Simulation summary

1. monoclinic HfO2 (P21/c, monoclinic), substitutional technetium on the hafnium site, charge -2, spin 1/2, about C1 symmetry, nucleus: O with 3 Hf at 2.08 to 2.23 Å and 1 Tc at 2.27 Å, 2.27 Å from the atom with the most spin: PBEsol on HSE06 geometries isotropic ¹⁷O hyperfine coupling a -8.32 MHz, axial ¹⁷O hyperfine coupling b (A∥ = a + 2b) -2.71 MHz, quadrupole coupling eQVzz/h of ¹⁷O -1.84 MHz, net spin on the atom (in its Voronoi cell) 0.014 electrons